At the r²SCAN with HSE06 band edges level, largely disordered La on a HfO2 substrate, interfacial oxygen 4.5 nm⁻² (remark: a learned potential made the glass; doubtful) shows a p-type SBH of 4.616 eV.
At the r2SCAN meta-GGA level, TiSi on Si(111), with segregated N shows an interface energy of 1.06 J/m2.